Simulation summary

Crystal & Symmetry & Case & Theory & Remark & Result \\
\hline
LaBiO4 & P2_1/c & F substitutional on O (site 4 of 4), substituted fraction x = 1/16 & HSE06 & doubtful: a missing or small moment may come from starting with too little spin, or none & theoretical largest energy gap near the Fermi level 2.193 eV; theoretical E_gap (HOMO-LUMO) 0.000 eV; M_tot per cell 0.000 μB; largest atomic spin magnetic moment 0.000 μB \\
Hf5Co2Pt & Fmmm & - & SOGGA & - & density of states N(E) averaged over approximately EF ± 0.4 eV 1.077 states/eV per atom \\
germanium dioxide & I-4 & N substitutional on O (site 2 of 2), substituted fraction x = 1/24 & r2SCAN & - & lattice parameter a 9.030 Å; cell length c 5.052 Å; average bond length at the dopant site (2 nearest neighbors) 1.828 Å; volume change per atom 0.292 % \\
Ti2SiAsTe2 & P-4m2 & 2D sheet, 3L & rVV10 & doubtful & E_vac − EF 4.84 eV \\
Nb4Ir4Ga2BiSb & I-4 & - & MS0 & doubtful: it includes the strain energy of another functional's geometry & energy relative to the composition-weighted average of Nb2Ir2GaBi and Nb2Ir2GaSb in their I-42d forms 1.422 meV atom⁻¹ \\
In3Al5PAs7 & Cm & Si substitutional on Al (site 2 of 5), substituted fraction x = 1/15 & HSE06 & doubtful: it includes the strain energy of another functional's geometry & ΔE_sub 2.27 eV \\
BaSrNi2Pb6 & Amm2 & - & r2SCAN & - & cell volume per atom 27.7 A^3/atom \\
KCoCl3 & - & (10-10) thin film, about 12 Å thick, orientation given in the ordered crystal's axes, with cesium in place of the outermost potassium & HSE06 & doubtful & theoretical VBM–CBM gap 3.69 eV \\
Ba2SeH2 & P-3m1 & - & TPSS & - & electron band mass 0.67 m_0 \\
Mo2Al & P-3m1 & - & r2SCAN+SOC & doubtful: it includes the strain energy of another functional's geometry & formation enthalpy -0.19 eV/atom \\
VGe2 & P6222 & - & MACE-MPA-0 (machine-learned potential) & - & cell volume per atom 14.6 A^3/atom \\
VNi2Al & P4/mmm & - & r2SCAN & - & lattice parameter a 2.649 Å; cell length c 6.671 Å \\
Mo10Si5P & C2 & neutral Si-on-Mo antisite (6-fold site), 32-atom host supercell, chemical potentials taken from the elemental phases & r2SCAN+SOC & - & defect formation enthalpy ΔHf 0.77 eV \\
Ca2AuN & Cmcm & - & PBEsol & - & formation enthalpy -0.85 eV/atom \\
Rb2CaZn2S4 & C2/m & - & PBEsol & - & electron band mass 0.27 m_0 \\
Hf2NiC(1 1 0) surface & Cmcm & 16.4 Å thick film & PBEsol & - & surface energy γ 2.75 J m-2 \\